Computed values

Conduction electrons in Ag₃CrO₄F (P4̄3m) was studied in r2SCAN + spin-orbit coupling (remark: The undoped crystal's own electrons and holes change the coefficient by 10 μV/K or more up to 10¹⁸ per cm³ at 900 K, and the second set's often at heavier doping and lower temperature too. Those values hang on the gap, and on giving electrons and holes the same relaxation time. r2SCAN usually makes a gap too narrow. HSE06 gives these bands a gap of 2.45 eV), where its highest power factor normalised by the relaxation time at 300 K equals 13 ×10¹⁰ W/(m K² s), its highest power factor normalised by the relaxation time at 600 K equals 32 ×10¹⁰ W/(m K² s) and its highest power factor normalised by the relaxation time at 900 K equals 42 ×10¹⁰ W/(m K² s).